DFT results

Formula  Symmetry  System  Functional  Remark  Result
Co-Ga compound Co3Ga2  #139  -  r2SCAN+rVV10  the magnetic order is undecided  total magnetic moment per atom 0.55 μB per atom
magnesium molybdenum nitride Mg3MoN4  #13  (121) face  DFT-r2SCAN  -  surface energy 1.04 J/m²
GeV3OS4  #55  -  r2SCAN+rVV10  -  density ρ 4.17 g/cm^3; E_compound − E_competing phases 219 meV per atom; cohesion energy 4.92 eV/atom; DOS at the Fermi level 0.19 per eV per atom
bismuth indium telluride BiIn3Te6  #14  -  r2SCAN+rVV10  -  density ρ 6.01 g/cm^3; E_compound − E_competing phases 25 meV per atom; cohesion energy 2.91 eV/atom
scandium copper germanide ScCuGe  #216  -  DFT-r2SCAN  -  calculated E_g 0.00 eV
scandium titanium ruthenium oxide ScTiRuO6  #149  -  r2SCAN+U  -  density ρ 4.82 g/cm^3; E_compound − E_competing phases 13 meV per atom
La2BN3  #59  -  DFT-r2SCAN  -  total magnetic moment per atom 0.00 μB per atom
Ru-Al-Sn compound RuAl2Sn4  #10  -  DFT-r2SCAN  -  E_form 0.01 eV/atom